First-principles data

[HSE06] MgAl2O4 spinel (Fd-3m), Pt on Mg's site: distance from the Pt atom to its nearest neighbour, O (charge 0) = 2.03 Å, displacement of the Pt atom from the lattice site (charge 0) = 0.18 Å, distance from the Pt atom to its nearest neighbour, O (charge -1) = 1.97 Å, displacement of the Pt atom from the lattice site (charge -1) = 0.53 Å, distance from the Pt atom to its nearest neighbour, O (charge -2) = 1.92 Å, displacement of the Pt atom from the lattice site (charge -2) = 0.81 Å
[DD-PBE0 on HSE06 geometries] α-quartz SiO2 (P3221), complex formed by interstitial Na and substitutional B on the Si site, charge +1, spin 1/2, about C1 symmetry, nucleus: O with 1 Si at 1.67 Å and 1 Na at 2.26 Å, with the most spin (remark: not fully relaxed): isotropic ¹⁷O hyperfine coupling a = -54.1 MHz, axial ¹⁷O hyperfine coupling b (A∥ = a + 2b) = -137 MHz, quadrupole coupling eQVzz/h of ¹⁷O = -15.9 MHz, net spin on the atom (in its Voronoi cell) = 0.941 electrons
[r²SCAN] Sn_W at the (114)[1-10] symmetric tilt grain boundary in C11b WSi2, most stable site, one solute atom per 0.82 nm²: shortest Sn-Si distance from the solute = 2.62 Å, shortest Sn-W distance from the solute = 2.85 Å, Bader charge of the Sn solute = 0.44 e, Voronoi volume of the Sn solute = 16.4 Å³
[r2SCAN+rVV10//rev-vdW-DF2] N2 on Mo(110) with 4.5 preadsorbed N(CH3)2 per nm², 1.12 nm² cell (remark: the same calculation in rev-vdW-DF2 missed its lab check on clean surfaces): adsorption energy (negative if bound) = -1.49 eV, change in adsorption energy from the clean surface (positive if weaker) = 0.31 eV